{"formula": "VMoSeTe3", "case": "free-standing 2D crystal", "xc": "DFT-PBE", "density of states within about 0.2 eV of the Fermi level [states/eV per atom]": 0.473, "spin polarisation near the Fermi level [%]": -33.72, "largest spin moment on one atom [μB]": 0.764}
{"formula": "AlCu", "sg": "Pm-3m, #221", "xc": "DFT (LDA)", "density of states within about 0.2 eV of the Fermi level [states/eV per atom]": 0.344}
{"formula": "LiOsO3", "sg": "R-3c", "xc": "DFT-PBE", "density of states within about 0.2 eV of the Fermi level [states/eV per atom]": 0.532}
{"formula": "Si4CSn3", "sg": "Pm", "case": "at 1 GPa", "xc": "r²SCAN+rVV10", "remark": "doubtful: the k-mesh, or the interpolation on it, may be too coarse", "density of states within about 0.2 eV of the Fermi level [states/eV per atom]": 0.186}
{"formula": "TaW2N3", "sg": "P-3m1, #164", "xc": "DFT-PBE", "density of states within about 0.2 eV of the Fermi level [states/eV per atom]": 0.482}
{"formula": "litharge-type tin monoxide", "case": "(001) in-plane biaxial strain of +1%", "xc": "DFT (LDA)", "density of states within about 0.2 eV of the Fermi level [states/eV per atom]": 0.069, "energy relative to the unstrained cell [meV/atom]": 1.675, "mean in-plane stress, positive in tension [GPa]": 1.816}
{"formula": "indium", "sg": "P63/mmc, #194", "xc": "DFT-PBE", "remark": "doubtful", "density of states within about 0.2 eV of the Fermi level [states/eV per atom]": 0.442, "mean Fermi velocity [10⁵ m/s]": 12.22}
{"formula": "Hf4CN3", "sg": "Cmmm", "xc": "DFT-PBEsol", "density of states within about 0.2 eV of the Fermi level [states/eV per atom]": 0.242}
{"formula": "C15 CaAl2", "sg": "Fd-3m, #227", "xc": "DFT-PBEsol", "density of states within about 0.2 eV of the Fermi level [states/eV per atom]": 0.474}
{"formula": "TaNb3VN5", "sg": "R3m, #160", "case": "at 4 gigapascals", "xc": "DFT (LDA)", "density of states within about 0.2 eV of the Fermi level [states/eV per atom]": 0.534}
{"formula": "TaWS2Se2", "case": "free-standing 2D crystal", "xc": "PW91", "density of states within about 0.2 eV of the Fermi level [states/eV per atom]": 0.530}
{"formula": "BaMgPCl", "sg": "P4/nmm", "case": "on the lattice of BaMgAsCl", "xc": "RPBE", "density of states within about 0.2 eV of the Fermi level [states/eV per atom]": 0.091}
{"formula": "1T-PtSe2", "sg": "P-3m1", "case": "+2% biaxial strain in the (0001) plane", "xc": "PBE+D3(BJ)", "density of states within about 0.2 eV of the Fermi level [states/eV per atom]": 0.247, "energy relative to the unstrained cell [meV/atom]": 9.341, "mean in-plane stress, positive in tension [GPa]": 3.762}
{"formula": "Ti2Nb3Mo3", "sg": "Pmm2", "case": "-1.2% biaxial strain in the (010) plane", "xc": "DFT (r2SCAN)", "density of states within about 0.2 eV of the Fermi level [states/eV per atom]": 1.124, "energy relative to the unstrained cell [meV/atom]": 3.953, "mean in-plane stress, positive in tension [GPa]": -3.008}
{"formula": "tetragonal Bi2Pd", "case": "uniaxially strained by -1.2% along [110]", "xc": "optB88-vdW", "density of states within about 0.2 eV of the Fermi level [states/eV per atom]": 0.423, "mean Fermi velocity [10⁵ m/s]": 8.426, "energy relative to the unstrained cell [meV/atom]": 0.619, "uniaxial stress, positive in tension [GPa]": -0.603}
{"formula": "ordered Sn0.125Ge0.25Si0.625", "sg": "P3m1, #156", "case": "at 2 gigapascals", "xc": "DFT (r2SCAN)", "density of states within about 0.2 eV of the Fermi level [states/eV per atom]": 0.101}